hybrid DFT (HSE06) run on trigonal Mo₂O₈Zr [P-3m1], O vacancy defect (remark: further charges may be stable; The perfect crystal gains by a distortion that a defect or a carrier set off in another calculation, so it is probably unstable at 0 K, and these numbers are for the undistorted form) finished: (1+/0) donor level above the valence band = 3.57 eV, (1+/0) donor level below the conduction band = 1.05 eV
DD-RSH-CAM run on HgBeSe2 [I-42d], Al on Be's site finished: (1+/0) donor level above the valence band = 2.17 eV, (1+/0) donor level below the conduction band = 0.00 eV
hybrid DFT (HSE06) run on tetragonal O₄SiZr [I4₁/amd], P on the Si site finished: (1+/1-) transition level above the valence band = 5.60 eV, (1+/1-) transition level below the conduction band = 0.85 eV
hybrid DFT (HSE06) run on brannerite-type ZnV2O6 [C2/m], interstitial V (remark: further charges may be stable) finished: (5+/4+) transition level above the valence band = 1.47 eV, (5+/4+) transition level below the conduction band = 2.35 eV, (4+/3+) transition level above the valence band = 1.67 eV, (4+/3+) transition level below the conduction band = 2.14 eV, (3+/2+) triple donor level above the valence band = 1.76 eV, (3+/2+) triple donor level below the conduction band = 2.06 eV